Calculated properties

With HSE06, we obtain for a (001)-oriented surface of altaite (PbTe) (t_film = 9.7 Å) an ionization energy of 4.76 eV. Experiment gives PbTe (Fm-3m) an ionisation energy of 5 eV (photoemission threshold). Calculations on a (110)-oriented surface of beta-HgS (space group F-43m) (t_film = 8.3 Å) with vdW-DF-cx yield an ionization energy of 5.66 eV. Experimentally, HgS (phase not stated) has an ionisation energy of 5.9 eV (photoelectric threshold). Calculations on a (11-20)-oriented surface of trigonal InAlPAs (space group P3m1) (t_film = 6.2 Å) with HSE06@PBE yield an ionization energy of 5.72 eV. Calculations on Ga-site Pb in a sheet of GaSe (at an equibiaxial in-plane strain of +2%, 1 of every 18 replaced) with HSE06 yield an ionization energy of 4.74 eV. Calculations on a (11-20)-oriented surface of rhombohedral Al2NP (space group R3m) (t_film = 10.3 Å) with HSE06 yield an ionization energy of 5.33 eV. Calculations on a (100)-oriented surface of monoclinic HfNbNO3 (space group P2_1) (t_film = 9.9 Å) with PBE0@PBE yield an ionization energy of 8.25 eV. With HSE06, we obtain for a (010)-oriented surface of orthorhombic SiGe (space group Amm2) (H-passivated thin film, t = 5.9 Å) an ionization energy of 5.08 eV. Calculations on a (110)-oriented surface of zincblende TiC (t_film = 8.3 Å) with LDA yield an ionization energy of 3.69 eV.